Q: What does strained cells' levels (r2SCAN, without spin-orbit coupling) give for InAuSiTe4 in #82 (temperature: 900, bands: hse06, carriers: electrons, doping: 19)?
A: The electron DP constant is 3.2 eV.

Q: What does strained cells' levels (r2SCAN, without spin-orbit coupling) give for Se5S in P2/c (temperature: 600, bands: hse06, carriers: electrons, doping: 19)?
A: The electron DP constant is 1.2 eV.

Task: estimate the strained cells' levels (r2SCAN, without spin-orbit coupling) result for GaZn2SbO6 in #146 (temperature: 300, bands: hse06, carriers: electrons, doping: 19).
Answer: electron DP constant 9.0 eV

Task: estimate the strained cells' levels (r2SCAN, without spin-orbit coupling) result for ZnAg2GeTe4 in #82 (temperature: 300, bands: hse06, carriers: electrons, doping: 19).
Answer: electron DP constant 4.9 eV

Q: What does strained cells' levels (r2SCAN, without spin-orbit coupling) give for Se2S in #14 (temperature: 900, bands: hse06, carriers: electrons, doping: 19)?
A: The electron DP constant is 2.3 eV.

Task: estimate the strained cells' levels (r2SCAN, without spin-orbit coupling) result for BiSbTe2Se2 in #8 (temperature: 600, bands: hse06, carriers: electrons, doping: 19).
Answer: electron DP constant 2.3 eV

Q: What does strained cells' levels (r2SCAN, without spin-orbit coupling) give for Sc3Tl3Te2Se4 in #12 (temperature: 900, bands: hse06, carriers: electrons, doping: 19)?
A: The electron DP constant is 1.8 eV.

Task: estimate the strained cells' levels (r2SCAN, without spin-orbit coupling) result for CuAu-ordered Ga2AsP in P-4m2.
Answer: electron DP constant 6.4 eV

Q: What does strained cells' levels (r2SCAN, without spin-orbit coupling) give for the magnesium zinc antimonide Mg3ZnSb4 in #4 (temperature: 300, bands: hse06, carriers: electrons, doping: 19)?
A: The electron DP constant is 0.6 eV.

Q: What does strained cells' levels (r2SCAN, without spin-orbit coupling) give for TlInSe2 in I4/mcm?
A: The electron DP constant is 4.1 eV.

Q: What does strained cells' levels (r2SCAN, without spin-orbit coupling) give for the zinc bismuth antimonide Zn4BiSb7 in #4 (temperature: 600, bands: hse06, carriers: electrons, doping: 19)?
A: The electron DP constant is 1.5 eV.

Task: estimate the strained cells' levels (r2SCAN, without spin-orbit coupling) result for Te4S in #154 (temperature: 300, bands: hse06, carriers: electrons, doping: 19).
Answer: electron DP constant 2.0 eV

Task: estimate the strained cells' levels (r2SCAN, without spin-orbit coupling) result for the lead tin selenide PbSnSe2 in #14 (temperature: 600, bands: hse06, carriers: electrons, doping: 19).
Answer: electron DP constant 1.6 eV

Task: estimate the strained cells' levels (r2SCAN, without spin-orbit coupling) result for rhombohedral Sb2Te3 in R-3m.
Answer: electron DP constant 3.6 eV

Q: What does strained cells' levels (r2SCAN, without spin-orbit coupling) give for Sr4Sb2Se in #122 (temperature: 300, bands: hse06, carriers: electrons, doping: 19)?
A: The electron DP constant is 2.8 eV.

Task: estimate the strained cells' levels (r2SCAN, without spin-orbit coupling) result for the beryllium zinc antimonide BeZnSb4 in #76 (temperature: 600, bands: hse06, carriers: electrons, doping: 19).
Answer: electron DP constant 0.8 eV